DFT results

PET-OMAD-S+D3(BJ) (machine-learned potential) gives SiTeZr (space group P4/nmm) (uniaxial [110] strain of -2%) a strain-induced change in total energy of 4.417 meV per atom and a uniaxial stress (+ tensile, − compressive) of -3.503 GPa. PET-MAD-S 1.6 (machine-learned potential) predicts that ordered W0.5Mo0.5N (space group P-6m2) (-2% isotropic strain within the (0001) plane) has a strain-induced change in total energy of 14.28 meV per atom and an average in-plane stress (tensile positive) of -12.20 GPa. DFT-PBEsol predicts that C2SiZr (space group P6_3mc) has an electron effective mass of 0.21 m₀. DFT-HSE06 predicts that Li6SnWS8 (space group P-42m) (on the lattice of Li6GeWS8) (remark: doubtful: the step to a band edge, which was taken from another method's bands, may not hold here) has a computed min. direct gap of 0.808 eV. DFT-PBE predicts that H3MgTl (space group Pm-3m) (+2% isotropic strain within the (110) plane) has a frequency of the lowest Γ-point optical mode (negative values denote imaginary frequencies) of 47.73 cm⁻¹ and a ⟨ε∞⟩ of 6.859. DFT-PBE predicts that PtNi5 (space group Cmmm) (-1% uniaxial strain along [001]) has a magnetic moment per atom of 0.59 μ_B/atom. DFT-PBE predicts that HfPtSi (space group F-43m) has a frequency of the lowest Γ-point optical mode (negative values denote imaginary frequencies) of 176.9 cm⁻¹, a ⟨ε∞⟩ of 15.57, a long-wavelength index of refraction (isotropic average) of 3.946 and a Δn (ne − no) of 0.000. PET-OMat-S (machine-learned potential) predicts that AlCoCuTi (space group P4mm) (+0.8% isotropic strain within the (001) plane) has a cell volume per atom of 13.2 Å^3/atom.